Computed values

Crystal & Symmetry & Case & experiment & Method & Remark & Result \\
\hline
S4 Ta1 Ti1 & P2/m & wavelength: 633, thickness: 10 & - & r2SCAN, from the optical spectrum & - & plasma frequency of the Drude term 3.43 eV \\
In1 S2 Ta1 & P-6m2 & - & - & PBEsol with the coupling to phonons & - & Sommerfeld coefficient 4.55 mJ/(mol K²) \\
Ba1 Mg2 S4 Sr1 & Cm & - & - & r²SCAN & - & calculated Eg 3.0 eV \\
CsSH (cesium hydrosulfide) & I4/m & - & - & r2SCAN+rVV10 & - & net magnetic moment μ 0.0 μB/atom \\
Ca1 S2 Y1 & I4₁/amd & - & - & r²SCAN & - & net magnetic moment μ 0.0 μB/atom \\
Au1 Bi1 Na2 & P6₃/mmc & - & - & HSE06 with spin-orbit coupling & - & HSE06+SOC band gap 0.63 eV \\
B1 S1 Ti2 & P6₃/mmc & - & - & r²SCAN & - & V/N 13 Å³ per atom \\
IrB & P-6m2 & - & - & r2SCAN+rVV10 & - & V/N 11 Å³ per atom \\
Bi2 Pb1 Se4 & R-3m & - & - & r2SCAN+rVV10 & without LO-TO splitting & top zone-centre optical mode 178 cm-1 \\
thallium fluoride-I & - & - & TlF (Pbcm): formation enthalpy = -312.5 kJ/mol, or -1.619 eV/atom (298 K) & rev-vdW-DF2 & - & ΔEf -1.8 eV atom⁻¹ \\
H1 I2 In1 & Immm & - & - & r²SCAN & - & calculated Eg 0.9 eV \\
Ca1 S2 Zr1 & R-3m & - & - & r²SCAN & - & V/N 20 Å³ per atom \\